Computed values

formula	symmetry	functional	magnetic moment [μB per atom]
KHS	R3m	r2SCAN+rVV10	0.00